First-principles data

When IrZnIn2 [P63/mmc] is calculated with PET-OMAD-S (machine-learned potential), the bulk modulus K is 124 GPa.

When Cd7S5SeTe [R3m] is calculated with DFT-r2SCAN, the near-Fermi-level density of states (DOS, window half-width ≈ 0.4 eV) is 0.090 states/eV per atom.

We ran DFT-r2SCAN on rock-salt TaC [Fm-3m, No. 225] (ε_biax = -1.5% in the (110) plane, all other strains zero) and found that its near-Fermi-level density of states (DOS, window half-width ≈ 0.2 eV) is 0.290 states/eV per atom, its average electron speed at the Fermi level is 10.16 10⁵ m/s, its energy relative to the unstrained structure is 13.01 meV/atom and its mean biaxial stress (tension positive) is -13.07 GPa.

When Li2TlAsO4 [I-42m, No. 121] is calculated with DFT-PBEsol, the average volume per atom is 13.2 Å³ per atom.

When WTiSi2 [P4mm, No. 99] is calculated with DFT-PBEsol, the minimum optical phonon frequency ω_min at the Γ point (imaginary modes negative) is 190.3 cm-1, the ρph(300 K) in the ab plane is 11.28 micro-ohm cm, the phonon contribution to the c-axis resistivity at 300 K is 27.07 micro-ohm cm, the λep is 0.366 and the 300 K electron mean free path is 8.352 nm.

When YGaO2S [P4mm, No. 99] is calculated with DFT-r2SCAN (remark: without LO-TO splitting), the maximum zone-center phonon frequency (no LO-TO splitting) is 571 cm-1.

We ran MACE-MPA-0 (machine-learned potential) on TaV5Rh2 [P-4m2, No. 115] and found that its bulk modulus K is 203 GPa.

When BeSnPAs [Cc] is calculated with DFT-PBEsol, the conduction-band effective mass is 0.31 m0.

We ran HSE06+D3(BJ) on Hf2TaSe4Te2 [C2/m] and found that its calculated Eg is 0.00 eV.

When CdZn3SeS2Te [Cm] is calculated with OFR2 (remark: doubtful), the directional harmonic mean hole mass ⟨1/mh*⟩⁻¹ is 0.340 m0.

When MoCoSi [P-62m, No. 189] is calculated with DFT-PBEsol (remark: without LO-TO splitting), the maximum zone-center phonon frequency (no LO-TO splitting) is 432 cm-1.

We ran DFT (LDA) on Ca2SnTe3 [Immm] (+2% uniaxial strain along [010]) and found that its average volume per atom is 31.2 Å³ per atom.

When Co2C [Pnnm, No. 58] (-2.4% [100] uniaxial strain) is calculated with DFT-HSE06 (remark: without LO-TO splitting), the maximum zone-center phonon frequency (no LO-TO splitting) is 686 cm-1.

When Ni3In [Pm-3m, No. 221] (-1.2% [001] uniaxial strain) is calculated with DFT-r2SCAN (remark: without LO-TO splitting), the maximum zone-center phonon frequency (no LO-TO splitting) is 260 cm-1.

When In2Si [I4/mcm, No. 140] is calculated with rev-vdW-DF2, the average volume per atom is 23.7 Å³ per atom.

When PtSi4C4Sn [P3m1, No. 156] ((11-20)-plane biaxial strain: +0.5%) is calculated with DFT-PBEsol, the near-Fermi-level density of states (DOS, window half-width ≈ 0.2 eV) is 0.155 states/eV per atom, the energy relative to the unstrained structure is 0.739 meV/atom and the mean biaxial stress (tension positive) is 1.977 GPa.